Computed values

DFT-HSE06 predicts that the Na<sub>Zr</sub> defect in monoclinic zirconium oxide (space group P2<sub>1</sub>/c, no. 14) has a shortest Na–O bond length, q = +1 of 2.06 Å, a displacement of Na from the lattice site in charge state +1 of 0.66 Å, a shortest Na–O bond length, q = 0 of 2.16 Å, a displacement of Na from the lattice site in charge state 0 of 0.28 Å, a shortest Na–O bond length, q = -1 of 2.21 Å and a displacement of Na from the lattice site in charge state -1 of 0.22 Å. DFT-HSE06 predicts that the Na<sub>Pb</sub> defect in rhombohedral Pb<sub>2</sub>ZrTiO<sub>6</sub> (PZT 50/50) (space group R3m, no. 160) (on the 3a site with 9 O neighbours at a mean 2.77 Å) (remark: this charge state isn't settled) has a shortest Na–O bond length, q = +3 of 2.51 Å, a displacement of Na from the lattice site in charge state +3 of 0.15 Å, a shortest Na–O bond length, q = -1 of 2.45 Å and a displacement of Na from the lattice site in charge state -1 of 0.05 Å.